HSE06 predicts that HgCdTeS [R3m] (carriers: electrons) has a minimum direct CB1–CB2 splitting near the conduction band bottom (HSE06, SOC neglected, up to 5 eV) of 1.86 eV.